Computed values

Calculations on SrY2Te4 in P2/m, No. 10 with DFT (PBEsol) yield a Θ_D (elastic) of 200.0 K.
With DFT (PBEsol), we obtain for Mo4Rh3Pt in Cmm2, No. 35 a Θ_D (elastic) of 490.5 K.
Calculations on Cs2PdH3Cl in Amm2, No. 38 with LC-ωPBE yield a Θ_D (elastic) of 151.5 K.
With DFT (r2SCAN), we obtain for SnSiSe3 in R-3 (remark: doubtful: it relaxed to a cell whose proportions differ from the given one's by over 8%) a Θ_D (elastic) of 177.3 K.
With DFT (PBEsol), we obtain for Ag2MgSiS3Se in Cm, No. 8 a Θ_D (elastic) of 241.6 K.
With DFT (PBEsol), we obtain for RbLiBr2 in Immm, No. 71 a Θ_D (elastic) of 135.8 K.
With DFT (PBEsol), we obtain for YInCO in P63mc, No. 186 a Θ_D (elastic) of 449.2 K.
Calculations on LuSbO4 in P2/c, No. 13 with hybrid DFT (HSE06) yield a Θ_D (elastic) of 436.1 K.
With DFT (PBEsol), we obtain for YScIn2N4 in C2/m, No. 12 a Θ_D (elastic) of 531.3 K.
With DFT (PBEsol), we obtain for GaAl6P3As4 in C2/m, No. 12 a Θ_D (elastic) of 384.2 K.
With DFT (PBEsol), we obtain for CsLaSeTe in R3m a Θ_D (elastic) of 175.9 K.
Calculations on Pb3Si5 in Pmm2, No. 25 with PET-MAD-S 1.6 (machine-learned potential) yield a Θ_D (elastic) of 227.8 K.
With DFT (PBEsol), we obtain for RbSnAs in R3m, No. 160 a Θ_D (elastic) of 197.7 K.
Calculations on La2PdGa in P4/mmm, No. 123 with DFT (PBEsol) yield a Θ_D (elastic) of 180.1 K.
With DFT (PBEsol), we obtain for thortveitite (Sc2Si2O7) in C2/m a Θ_D (elastic) of 682.5 K.
Calculations on ScAlWO6 in P-31c, No. 163 with BEEF-vdW yield a Θ_D (elastic) of 575.8 K.
With DFT (PBEsol), we obtain for CuAlSnS4 in I-4 a Θ_D (elastic) of 305.6 K.
With DFT (PBEsol), we obtain for NbMo2Ir in Ama2, No. 40 a Θ_D (elastic) of 404.0 K.
With DFT (PBEsol), we obtain for Sr2IrCuN2 in Pmmm, No. 47 a Θ_D (elastic) of 339.6 K.
Calculations on RbScTe2 in R-3m, No. 166 with DFT (PBEsol) yield a Θ_D (elastic) of 205.6 K.
Calculations on La4YLiS8 in I-4 with DFT (PBEsol) yield a Θ_D (elastic) of 321.1 K.
Calculations on BaSrS2O6 in R-3, No. 148 with HISS yield a Θ_D (elastic) of 263.4 K.
With BLYP, we obtain for BaPtGa in P-6m2, No. 187 a Θ_D (elastic) of 136.7 K.
With DFT (PBEsol), we obtain for Ti2Mo2C3 in C2/m, No. 12 a Θ_D (elastic) of 717.9 K.
With DFT (PBEsol), we obtain for PdPt3Ag in C2/c, No. 15 a Θ_D (elastic) of 244.9 K.
With DFT (PBEsol), we obtain for Hf2InO in R3m, No. 160 a Θ_D (elastic) of 265.9 K.
With PET-OMAD-S (machine-learned potential), we obtain for Mg2SeTe in R-3m, No. 166 a Θ_D (elastic) of 319.5 K.
With DFT (PBEsol), we obtain for HfNbCSi in Pmn21, No. 31 a Θ_D (elastic) of 409.5 K.
Calculations on Ti4PtZn in Cmmm, No. 65 with hybrid DFT (HSE06) yield a Θ_D (elastic) of 338.9 K.
With hybrid DFT (HSE06), we obtain for NbVMo2 in P4/mmm, No. 123 a Θ_D (elastic) of 356.1 K.
Calculations on SrZnB2O5 in C2, No. 5 with DFT (PBEsol) yield a Θ_D (elastic) of 392.1 K.
Calculations on VNbGe4 in C2/m with DFT (PBEsol) yield a Θ_D (elastic) of 510.6 K.